1. amorphous InGaZnO₄ (a-InGaZnO₄), O atom (neighbours Ga at 1.82 Å (which has 4 O), Zn at 1.95 Å (4 O), In at 2.12 Å (6 O); 3.06 Å from the defect) at an O vacancy holding one H (charge -1; as H on metal; the missing O was bonded to 1 In and 3 Ga; nearest metals Ga at 2.0 Å, Ga at 2.2 Å, Ga at 2.5 Å, In at 2.5 Å and In at 2.9 Å): r2SCAN (remark: such values missed their lab check; a learned potential made the glass; metals trap two of the electrons, and in HSE06 such forms are almost never as stable as charge +1) nuclear quadrupole coupling constant C_Q of ¹⁷O 4.01 MHz, electric field gradient asymmetry parameter 0.27